Calculated properties

Formula; Case; Theory; Remark; Solute binding energy relative to a substitutional site in bulk Cu, negative if bound [eV]
Si impurity at the Σ9 (221)[1-10] symmetric tilt grain boundary in face-centered cubic Cu; substituting for Cu 3.4 Å from the boundary plane, one solute atom per 0.77 nm²; r2SCAN meta-GGA; this method missed its lab check; 0.10